Calculated properties

With a calculation of effective masses (r2SCAN on HSE06's structure, without spin-orbit coupling), we obtain for tetragonal O₈SiZn₆ [No. 111] a minimum eigenvalue of the hole effective-mass tensor of 2.26 mₑ, a hole effective mass in the heaviest direction of 7.65 mₑ, a vertical energy spacing from the valence band edge to the next band below of 0.00 eV, a minimum CB to CB+1 separation ΔE_min around the CBM of 2.73 eV and a closest approach in energy of the top valence band to the next lower band around the VBM of 0.00 eV.

Calculations on Mg3ZnO4 [I4/mmm] with a calculation of effective masses (r2SCAN on HSE06's structure, without spin-orbit coupling) yield a minimum eigenvalue of the hole effective-mass tensor of 0.57 mₑ, a vertical energy spacing from the valence band edge to the next band below of 0.78 eV, a minimum CB to CB+1 separation ΔE_min around the CBM of 4.62 eV and a closest approach in energy of the top valence band to the next lower band around the VBM of 0.70 eV.

As measured, SeSn (Pnma) has a hole mass of 0.15 m_e (orthorhombic, density-of-states). Calculations on orthorhombic SeSn [No. 62] with a calculation of effective masses (r2SCAN on HSE06+D3's structure, without spin-orbit coupling) yield a minimum eigenvalue of the hole effective-mass tensor of 0.09 mₑ, a hole effective mass in the heaviest direction of 0.79 mₑ, a vertical energy spacing from the valence band edge to the next band below of 0.46 eV, a minimum CB to CB+1 separation ΔE_min around the CBM of 0.85 eV and a closest approach in energy of the top valence band to the next lower band around the VBM of 0.11 eV.

Calculations on tetragonal CdO [No. 136] with a calculation of effective masses (r2SCAN on HSE06's structure, without spin-orbit coupling) yield a minimum eigenvalue of the hole effective-mass tensor of 0.25 mₑ, a hole effective mass in the heaviest direction of 2.14 mₑ, a vertical energy spacing from the valence band edge to the next band below of 0.23 eV, a minimum CB to CB+1 separation ΔE_min around the CBM of 4.17 eV, a closest approach in energy of the top valence band to the next lower band around the VBM of 0.14 eV and a magnitude of the exchange splitting of the conduction band edge of 0.00 eV.

With a calculation of effective masses (r2SCAN on HSE06's structure, without spin-orbit coupling), we obtain for trigonal NOPTh₂ [No. 156] a minimum eigenvalue of the hole effective-mass tensor of 1.17 mₑ, a hole effective mass in the heaviest direction of 1.64 mₑ, a vertical energy spacing from the valence band edge to the next band below of 0.00 eV, a minimum CB to CB+1 separation ΔE_min around the CBM of 1.35 eV and a closest approach in energy of the top valence band to the next lower band around the VBM of 0.00 eV.

Calculations on tetragonal GeO₄Si [No. 113] with a calculation of effective masses (r2SCAN on HSE06's structure, without spin-orbit coupling) yield a minimum eigenvalue of the hole effective-mass tensor of 1.19 mₑ, a hole effective mass in the heaviest direction of 1.98 mₑ, a vertical energy spacing from the valence band edge to the next band below of 0.86 eV, a minimum CB to CB+1 separation ΔE_min around the CBM of 1.93 eV and a closest approach in energy of the top valence band to the next lower band around the VBM of 0.77 eV.

Calculations on rhombohedral ClNZr [No. 166] with r2SCAN+D4 yield a minimum eigenvalue of the hole effective-mass tensor of 1.11 mₑ, a hole effective mass in the heaviest direction of 1.25 mₑ, a vertical energy spacing from the valence band edge to the next band below of 1.61 eV and a mean in-plane effective mass of electrons me* of 0.54 mₑ.

With a calculation of effective masses (r2SCAN on HSE06's structure, without spin-orbit coupling), we obtain for orthorhombic HfO₄Sn [No. 65] a minimum eigenvalue of the hole effective-mass tensor of 1.71 mₑ, a hole effective mass in the heaviest direction of 2.11 mₑ, a vertical energy spacing from the valence band edge to the next band below of 0.62 eV, a minimum CB to CB+1 separation ΔE_min around the CBM of 1.93 eV and a closest approach in energy of the top valence band to the next lower band around the VBM of 0.52 eV.

With a calculation of effective masses (r2SCAN on HSE06's structure, without spin-orbit coupling), we obtain for calcite-type GaBO3 [R-3c] a minimum eigenvalue of the hole effective-mass tensor of 2.02 mₑ, a hole effective mass in the heaviest direction of 3.71 mₑ, a vertical energy spacing from the valence band edge to the next band below of 0.26 eV, a minimum CB to CB+1 separation ΔE_min around the CBM of 2.24 eV and a closest approach in energy of the top valence band to the next lower band around the VBM of 0.00 eV.

With a calculation of effective masses (r2SCAN on HSE06's structure, without spin-orbit coupling), we obtain for CaGa2N2 [R-3m] a minimum eigenvalue of the hole effective-mass tensor of 0.16 mₑ, a hole effective mass in the heaviest direction of 1.67 mₑ, a vertical energy spacing from the valence band edge to the next band below of 1.16 eV, a minimum CB to CB+1 separation ΔE_min around the CBM of 2.01 eV and a closest approach in energy of the top valence band to the next lower band around the VBM of 1.06 eV.

With a calculation of effective masses (r2SCAN on HSE06's structure, without spin-orbit coupling), we obtain for cubic MgO₆Pb₂Te [No. 225] a minimum eigenvalue of the hole effective-mass tensor of 1.03 mₑ, a hole effective mass in the heaviest direction of 1.03 mₑ, a vertical energy spacing from the valence band edge to the next band below of 0.06 eV, a minimum CB to CB+1 separation ΔE_min around the CBM of 1.85 eV and a closest approach in energy of the top valence band to the next lower band around the VBM of 0.00 eV.

Calculations on orthorhombic GeHfTe₄ [No. 31] with a calculation of effective masses (r2SCAN on HSE06+D3's structure, without spin-orbit coupling) yield a minimum eigenvalue of the hole effective-mass tensor of 0.48 mₑ, a hole effective mass in the heaviest direction of 0.56 mₑ, a vertical energy spacing from the valence band edge to the next band below of 0.13 eV, a minimum CB to CB+1 separation ΔE_min around the CBM of 0.00 eV and a closest approach in energy of the top valence band to the next lower band around the VBM of 0.03 eV.

With a calculation of effective masses (r2SCAN on HSE06's structure, without spin-orbit coupling), we obtain for RbLaO2 [R-3m] a minimum eigenvalue of the hole effective-mass tensor of 1.84 mₑ, a hole effective mass in the heaviest direction of 3.02 mₑ, a vertical energy spacing from the valence band edge to the next band below of 0.03 eV, a minimum CB to CB+1 separation ΔE_min around the CBM of 1.73 eV and a closest approach in energy of the top valence band to the next lower band around the VBM of 0.00 eV.

With a calculation of effective masses (r2SCAN on HSE06's structure, without spin-orbit coupling), we obtain for trigonal N₂STh₂ [No. 164] a minimum eigenvalue of the hole effective-mass tensor of 0.66 mₑ, a hole effective mass in the heaviest direction of 34.84 mₑ, a vertical energy spacing from the valence band edge to the next band below of 1.72 eV, a minimum CB to CB+1 separation ΔE_min around the CBM of 1.57 eV and a closest approach in energy of the top valence band to the next lower band around the VBM of 0.84 eV.

Calculations on rhombohedral CdO₃Si [No. 148] with a calculation of effective masses (r2SCAN on HSE06's structure, without spin-orbit coupling) yield a minimum eigenvalue of the hole effective-mass tensor of 2.40 mₑ, a hole effective mass in the heaviest direction of 2.50 mₑ, a vertical energy spacing from the valence band edge to the next band below of 0.45 eV, a minimum CB to CB+1 separation ΔE_min around the CBM of 4.28 eV and a closest approach in energy of the top valence band to the next lower band around the VBM of 0.00 eV.

With a calculation of effective masses (r2SCAN on HSE06's structure, without spin-orbit coupling), we obtain for TlIn(BO3)2 [R-3] a minimum eigenvalue of the hole effective-mass tensor of 1.31 mₑ, a hole effective mass in the heaviest direction of 3.10 mₑ, a vertical energy spacing from the valence band edge to the next band below of 0.69 eV, a minimum vertical separation between the two lowest conduction bands near the CBM (r2SCAN) of 3.81 eV and a closest approach in energy of the top valence band to the next lower band around the VBM of 0.35 eV.

Calculations on monoclinic SSe₂Zr [No. 11] with a calculation of effective masses (r2SCAN on HSE06+D3's structure, without spin-orbit coupling) yield a minimum eigenvalue of the hole effective-mass tensor of 0.47 mₑ, a hole effective mass in the heaviest direction of 5.07 mₑ, a hole density-of-states effective mass of 2.67 mₑ, a vertical energy spacing from the valence band edge to the next band below of 0.16 eV and a closest approach in energy of the top valence band to the next lower band around the VBM of 0.03 eV.

Calculations on orthorhombic PRhS [No. 29] with a calculation of effective masses (r2SCAN on HSE06's structure, without spin-orbit coupling) yield a minimum eigenvalue of the hole effective-mass tensor of 0.58 mₑ, a hole effective mass in the heaviest direction of 0.64 mₑ, a vertical energy spacing from the valence band edge to the next band below of 0.29 eV, a minimum CB to CB+1 separation ΔE_min around the CBM of 0.09 eV, a closest approach in energy of the top valence band to the next lower band around the VBM of 0.00 eV and a magnitude of the exchange splitting of the conduction band edge of 0.00 eV.

With a calculation of effective masses (r2SCAN on HSE06's structure, without spin-orbit coupling), we obtain for rhombohedral BN [No. 160] a minimum eigenvalue of the hole effective-mass tensor of 0.66 mₑ, a hole effective mass in the heaviest direction of 38.63 mₑ, a vertical energy spacing from the valence band edge to the next band below of 3.00 eV, a minimum vertical separation between the two lowest conduction bands near the CBM (r2SCAN) of 5.00 eV and a closest approach in energy of the top valence band to the next lower band around the VBM of 3.00 eV.

Calculations on LaCd2SbO6 [R3] with a calculation of effective masses (r2SCAN on HSE06's structure, without spin-orbit coupling) yield a minimum eigenvalue of the hole effective-mass tensor of 4.14 mₑ, a hole effective mass in the heaviest direction of 4.21 mₑ, a vertical energy spacing from the valence band edge to the next band below of 0.15 eV, a minimum CB to CB+1 separation ΔE_min around the CBM of 2.79 eV and a closest approach in energy of the top valence band to the next lower band around the VBM of 0.00 eV.

With a calculation of effective masses (r2SCAN on HSE06's structure, without spin-orbit coupling), we obtain for tetragonal HfO₄Ra₂ [No. 139] a minimum eigenvalue of the hole effective-mass tensor of 0.82 mₑ, a hole effective mass in the heaviest direction of 2.15 mₑ, a vertical energy spacing from the valence band edge to the next band below of 0.63 eV, a minimum CB to CB+1 separation ΔE_min around the CBM of 0.10 eV and a closest approach in energy of the top valence band to the next lower band around the VBM of 0.35 eV.

Calculations on cubic LuO₆Ra₂Sb [No. 225] with a calculation of effective masses (r2SCAN on HSE06's structure, without spin-orbit coupling) yield a minimum eigenvalue of the hole effective-mass tensor of 2.90 mₑ, a hole effective mass in the heaviest direction of 2.90 mₑ, a vertical energy spacing from the valence band edge to the next band below of 0.00 eV, a minimum CB to CB+1 separation ΔE_min around the CBM of 1.76 eV, a closest approach in energy of the top valence band to the next lower band around the VBM of 0.00 eV and a magnitude of the exchange splitting of the conduction band edge of 0.00 eV.

When SeZn (F-43m) is measured, the hole mass is 0.6 m_e (zincblende). Calculations on zinc blende SeZn [No. 216] with a calculation of effective masses (r2SCAN on HSE06's structure, without spin-orbit coupling) yield a minimum eigenvalue of the hole effective-mass tensor of 0.67 mₑ, a hole effective mass in the heaviest direction of 0.67 mₑ, a vertical energy spacing from the valence band edge to the next band below of 0.00 eV, a minimum CB to CB+1 separation ΔE_min around the CBM of 4.39 eV, a closest approach in energy of the top valence band to the next lower band around the VBM of 0.00 eV and an average effective mass of the heavier carrier (r2SCAN) of 0.67 mₑ.

With a calculation of effective masses (r2SCAN on HSE06's structure, without spin-orbit coupling), we obtain for monoclinic KO₂Sb [No. 15] a minimum eigenvalue of the hole effective-mass tensor of 0.97 mₑ, a hole effective mass in the heaviest direction of 11.09 mₑ, a vertical energy spacing from the valence band edge to the next band below of 1.29 eV, a minimum CB to CB+1 separation ΔE_min around the CBM of 1.55 eV, a closest approach in energy of the top valence band to the next lower band around the VBM of 1.01 eV and a magnitude of the exchange splitting of the conduction band edge of 0.00 eV.

Calculations on rhombohedral Ga₂GeMgO₆ [No. 146] with a calculation of effective masses (r2SCAN on HSE06's structure, without spin-orbit coupling) yield a minimum eigenvalue of the hole effective-mass tensor of 2.60 mₑ, a hole effective mass in the heaviest direction of 2.98 mₑ, a vertical energy spacing from the valence band edge to the next band below of 0.20 eV, a minimum CB to CB+1 separation ΔE_min around the CBM of 3.75 eV and a closest approach in energy of the top valence band to the next lower band around the VBM of 0.06 eV.